[r²SCAN+rVV10] W2MoSe6 (P3m1, No. 156) (remark: without LO-TO splitting): highest Γ-point phonon frequency = 355 cm-1
[r²SCAN+SOC] Er2NiAs2 (P63/mmc, No. 194) (remark: The undoped crystal's own electrons and holes change the coefficient by 10 μV/K or more up to 10²¹ per cm³ at 300 K, up to 10²¹ at 600 K and up to 10²¹ at 900 K, and the second set's often at heavier doping and lower temperature too. Those values, of which some even have their sign reversed, hang on the overlap, and on giving electrons and holes the same relaxation time. r2SCAN can close a real gap. In the DFT code and without spin-orbit coupling, HSE06 gives these bands no gap): Seebeck coefficient at zero doping and T = 300 K = -10 μV K⁻¹, Seebeck coefficient at zero doping and T = 600 K = -19 μV K⁻¹, Seebeck coefficient at zero doping and T = 900 K = -25 μV K⁻¹
[HSE06+SOC] K4PbO4 (P-1, No. 2), electrons: S (300 K, doping 1e+18 cm⁻³) = -416 μV K⁻¹, S (300 K, doping 1e+19 cm⁻³) = -224 μV K⁻¹, S (300 K, doping 1e+20 cm⁻³) = -75 μV K⁻¹
[r²SCAN+SOC] cubic dicalcium stannide, electrons (remark: The undoped crystal's own electrons and holes change the coefficient by 10 μV/K or more up to 10¹⁹ per cm³ at 900 K, and the second set's often at heavier doping and lower temperature too. Those values hang on the gap, and on giving electrons and holes the same relaxation time. r2SCAN usually makes a gap too narrow. HSE06 gives these bands a gap of 0.93 eV): maximum power factor per unit relaxation time (PF/τ) at 300 K = 7.8 ×10¹⁰ W/(m K² s), maximum power factor per unit relaxation time (PF/τ) at 600 K = 22 ×10¹⁰ W/(m K² s), maximum power factor per unit relaxation time (PF/τ) at 900 K = 39 ×10¹⁰ W/(m K² s)